DFT results

interstitially dissolved N in the subsurface region of NiSi(010) terminated by Ni and Si, axes b < a < c, the most weakly bound atom of an adsorbed layer of 10.4 N atoms/nm² (6 per cell), with the others left on the surface, most stable site 2.15 to 4.3 Å deep by r²SCAN+rVV10 on rescaled rev-vdW-DF2 geometries (remark: the same calculation in rev-vdW-DF2 missed its lab check on pure metals) -> energy relative to N on the surface 1.54 eV
N absorbed interstitially just under the Si-terminated (112) surface of WSi2 (tetragonal), the most weakly bound atom of an adsorbed layer of 4.8 N atoms/nm² (4 per cell), with the others left on the surface, most stable site up to 2.15 Å deep by BEEF-vdW on rescaled rev-vdW-DF2 geometries (remark: the same calculation in rev-vdW-DF2 missed its lab check on pure metals) -> energy relative to N on the surface 1.79 eV
interstitial N in the subsurface region of the Si-terminated C49 TiSi2(021) surface, axes a < c < b, the most weakly bound atom of an adsorbed layer of 4.9 N atoms/nm² (4 per cell), with the others left on the surface, most stable site up to 2.37 Å deep by RPBE on rescaled rev-vdW-DF2 geometries (remark: the same calculation in rev-vdW-DF2 missed its lab check on pure metals; the real surface would probably be partly covered by its own adatoms) -> energy relative to N on the surface 0.76 eV